Simulation summary

We ran B3LYP-D4/C-PCM on the first transition state in the aqueous cleavage of the Sn-O bond of Sn(OH)3-OZn(OH)(H2O)2 (a cluster model of an oxide of In, Ga, Zn or Sn, such as IGZO or ITO) by H3PO4 (3 further explicit waters, etchant at 1 mol/L, a path on which the metal first binds the new group; at this point: Sn-O forms) and found that its Sn–O distance to the leaving group is 2.047 angstrom, its imaginary-mode frequency νi (magnitude) is 65 cm-1, its incipient Sn–O bond length is 3.041 angstrom and its entering group–reaction centre–leaving group angle is 70 degrees.
We ran B3LYP-D4/C-PCM on the second transition state in the aqueous cleavage of the Sn-O bond of Sn(OH)3-OZn(OH)(H2O)2 (a cluster model of an oxide of In, Ga, Zn or Sn, such as IGZO or ITO) by HF (3 further explicit waters, etchant at 1 mol/L, a path on which the metal first binds the new group; at this point: Sn-O breaks) and found that its Sn–O distance to the leaving group is 3.015 angstrom and its imaginary-mode frequency νi (magnitude) is 123 cm-1.